DFT results

Crystal, Symmetry, Functional, Result
TaVMoFe, F4̄3m, DFT (r2SCAN), nearest neighbours (Ta–Fe) 2.67 Å; nearest neighbours (Ta–Mo) 2.67 Å; nearest neighbours (V–Mo) 2.67 Å
C₂₆H₁₈Br₂Cl₂CuN₄O₆S₂, P1̄, r2SCAN+rVV10, nearest neighbours (N–H) 1.03 Å; nearest neighbours (H–C) 1.08 Å; nearest neighbours (C–O) 1.29 Å; nearest neighbours (N–C) 1.30 Å; nearest neighbours (C–C) 1.37 Å; nearest neighbours (O–S) 1.43 Å
ZrRh₄Zn₃, P4/mmm, DFT (r2SCAN), nearest neighbours (Rh–Zn) 2.60 Å; nearest neighbours (Zr–Rh) 2.69 Å
C6H6CdN4O4, P-1, r2SCAN+rVV10, nearest neighbours (Cd–O) 2.25 Å; nearest neighbours (Cd–N) 2.26 Å
C₁₃H₁₇BrN₂O, P2₁, r2SCAN+rVV10, nearest neighbours (H–N) 1.02 Å; nearest neighbours (C–H) 1.08 Å; nearest neighbours (C–N) 1.31 Å; nearest neighbours (C–O) 1.37 Å; nearest neighbours (C–C) 1.39 Å; nearest neighbours (H–Br) 2.20 Å
CaZn₂TeO₆, R3, DFT (r2SCAN), nearest neighbours (Te–O) 1.93 Å; nearest neighbours (Zn–O) 1.96 Å; nearest neighbours (Ca–O) 2.26 Å
La₂MgNiBi, P4/mmm, r2SCAN+rVV10, nearest neighbours (Mg–Ni) 2.47 Å; nearest neighbours (La–Ni) 2.65 Å; nearest neighbours (La–Bi) 3.62 Å
Sm₃Si₂O₈Cl, Pnma, DFT (r2SCAN), nearest neighbours (Si–O) 1.61 Å; nearest neighbours (Sm–O) 2.28 Å; nearest neighbours (Sm–Cl) 2.85 Å
V2AuC, P63/mmc, DFT (r2SCAN), nearest neighbours (V–C) 2.00 Å; nearest neighbours (V–Au) 2.82 Å
La2Ni2SbAs, P-6m2, DFT (r2SCAN), nearest neighbours (Ni–As) 2.47 Å; nearest neighbours (Ni–Sb) 2.47 Å; nearest neighbours (La–Ni) 3.18 Å
Tl₂MnF₈, P1̄, r2SCAN+U, nearest neighbours (Mn–F) 2.01 Å; nearest neighbours (Tl–F) 2.12 Å
Ba2Ca(BO3)2, R-3m, DFT (r2SCAN), nearest neighbours (B–O) 1.38 Å; nearest neighbours (Ca–O) 2.31 Å; nearest neighbours (Ba–O) 2.80 Å